{"formula": "β-Si3N4(0001) with NH2 at 6.0 × 10¹⁴ cm⁻² and NH at 6.0 × 10¹⁴ cm⁻²", "case": "reaction N-H* + TiCp(NMe2)3 → N-Ti(C5H5)(NMe2)2* + HNMe2 (first ligand exchange), lateral cell size 1.50 nm²", "xc": "r2SCAN+rVV10", "TS bond length of the new H-N bond [angstrom]": 1.15, "TS bond length of the new Ti-N bond [angstrom]": 2.86, "TS bond length of the scissile N-H bond [angstrom]": 1.55, "TS bond length of the scissile Ti-N bond [angstrom]": 2.19}
{"formula": "α-quartz SiO2(0001) at a geminal silanol density of 9.7 nm⁻²", "case": "reaction O-H* + SiH3(NiPr2) → O-SiH3* + HNiPr2 (first ligand exchange), lateral cell area of 1.44 nm²", "xc": "r2SCAN+rVV10", "remark": "the saddle covers only part of the step", "d(H–N) at the TS (bond formed) [angstrom]": 1.20, "d(Si–O) at the TS (bond formed) [angstrom]": 3.33, "TS bond length of the O–H bond that is cleaved [angstrom]": 1.32, "TS bond length of the Si–N bond that is cleaved [angstrom]": 1.80, "lower bound on the imaginary vibrational wavenumber of the transition state [cm^-1]": 116}